{"formula": "TaRu", "sg": "No. 221", "xc": "a learned potential, which relaxed it where DFT didn't", "MLIP-relaxed volume [A^3/atom]": 15.63, "energy of formation from structural optimisation using only a machine-learning force field [eV atom⁻¹]": -0.307, "energy above hull (E_hull) from relaxation with only a machine learning interatomic potential [meV/atom]": 90}
{"formula": "LaCd2Sn", "sg": "No. 123", "xc": "a learned potential, which relaxed it where DFT didn't", "MLIP-relaxed volume [A^3/atom]": 25.67, "energy of formation from structural optimisation using only a machine-learning force field [eV atom⁻¹]": -0.502, "energy above hull (E_hull) from relaxation with only a machine learning interatomic potential [meV/atom]": 48}
{"formula": "Li2MgIn3", "sg": "Pmma", "xc": "a learned potential, which relaxed it where DFT didn't", "MLIP-relaxed volume [A^3/atom]": 20.25, "energy of formation from structural optimisation using only a machine-learning force field [eV atom⁻¹]": -0.231, "energy above hull (E_hull) from relaxation with only a machine learning interatomic potential [meV/atom]": 30}
{"formula": "MgIn2Te3", "sg": "Immm", "xc": "a learned potential, which relaxed it where DFT didn't", "MLIP-relaxed volume [A^3/atom]": 28.26, "energy of formation from structural optimisation using only a machine-learning force field [eV atom⁻¹]": -0.552, "energy above hull (E_hull) from relaxation with only a machine learning interatomic potential [meV/atom]": 82}
{"formula": "CaReH8", "sg": "No. 82", "xc": "a learned potential, which relaxed it where DFT didn't", "MLIP-relaxed volume [A^3/atom]": 10.08, "energy of formation from structural optimisation using only a machine-learning force field [eV atom⁻¹]": -0.055, "energy above hull (E_hull) from relaxation with only a machine learning interatomic potential [meV/atom]": 151}
{"formula": "La3Hg4Ge", "sg": "No. 140", "xc": "a learned potential, which relaxed it where DFT didn't", "MLIP-relaxed volume [A^3/atom]": 26.58, "energy of formation from structural optimisation using only a machine-learning force field [eV atom⁻¹]": -0.659, "energy above hull (E_hull) from relaxation with only a machine learning interatomic potential [meV/atom]": 55}
{"formula": "Rb2CuBF6", "sg": "I-42m", "xc": "the learned potential PET-MAD, at its own relaxed structure and not DFT's", "MLIP-relaxed volume [A^3/atom]": 17.07, "energy of formation from structural optimisation using only a machine-learning force field [eV atom⁻¹]": -2.759, "energy above hull (E_hull) from relaxation with only a machine learning interatomic potential [meV/atom]": 77}
{"formula": "LiTi2Al3", "sg": "No. 65", "xc": "a learned potential, which relaxed it where DFT didn't", "MLIP-relaxed volume [A^3/atom]": 15.75, "energy of formation from structural optimisation using only a machine-learning force field [eV atom⁻¹]": -0.315, "energy above hull (E_hull) from relaxation with only a machine learning interatomic potential [meV/atom]": 34}
{"formula": "Y2Ru2Ga", "sg": "No. 127", "xc": "a learned potential, which relaxed it where DFT didn't", "MLIP-relaxed volume [A^3/atom]": 19.54, "energy of formation from structural optimisation using only a machine-learning force field [eV atom⁻¹]": -0.434, "energy above hull (E_hull) from relaxation with only a machine learning interatomic potential [meV/atom]": 58}
{"formula": "Ba3BO3", "sg": "No. 176", "xc": "a learned potential, which relaxed it where DFT didn't", "MLIP-relaxed volume [A^3/atom]": 25.44, "energy of formation from structural optimisation using only a machine-learning force field [eV atom⁻¹]": -2.210, "energy above hull (E_hull) from relaxation with only a machine learning interatomic potential [meV/atom]": 327}
{"formula": "Ba2SrRhAl", "sg": "No. 129", "xc": "a learned potential, which relaxed it where DFT didn't", "MLIP-relaxed volume [A^3/atom]": 37.63, "energy of formation from structural optimisation using only a machine-learning force field [eV atom⁻¹]": -0.323, "energy above hull (E_hull) from relaxation with only a machine learning interatomic potential [meV/atom]": 133}
{"formula": "LiCaBO3", "sg": "No. 176", "xc": "a learned potential, which relaxed it where DFT didn't", "MLIP-relaxed volume [A^3/atom]": 11.31, "energy of formation from structural optimisation using only a machine-learning force field [eV atom⁻¹]": -2.954, "energy above hull (E_hull) from relaxation with only a machine learning interatomic potential [meV/atom]": 32}
{"formula": "Ba2Rh3Cd", "sg": "R-3m", "xc": "a learned potential, which relaxed it where DFT didn't", "MLIP-relaxed volume [A^3/atom]": 21.19, "energy of formation from structural optimisation using only a machine-learning force field [eV atom⁻¹]": -0.222, "energy above hull (E_hull) from relaxation with only a machine learning interatomic potential [meV/atom]": -15}
{"formula": "ZnBeTh2N4", "sg": "Cm", "xc": "the learned potential PET-MAD, at its own relaxed structure and not DFT's", "MLIP-relaxed volume [A^3/atom]": 15.07, "energy of formation from structural optimisation using only a machine-learning force field [eV atom⁻¹]": -1.355, "energy above hull (E_hull) from relaxation with only a machine learning interatomic potential [meV/atom]": 25}
{"formula": "Ni2BeSi", "sg": "No. 225", "xc": "a learned potential, which relaxed it where DFT didn't", "MLIP-relaxed volume [A^3/atom]": 9.81, "energy of formation from structural optimisation using only a machine-learning force field [eV atom⁻¹]": -0.518, "energy above hull (E_hull) from relaxation with only a machine learning interatomic potential [meV/atom]": -27}
{"formula": "Ni2CuBe2Si", "sg": "No. 164", "xc": "a learned potential, which relaxed it where DFT didn't", "MLIP-relaxed volume [A^3/atom]": 9.81, "energy of formation from structural optimisation using only a machine-learning force field [eV atom⁻¹]": -0.342, "energy above hull (E_hull) from relaxation with only a machine learning interatomic potential [meV/atom]": 29}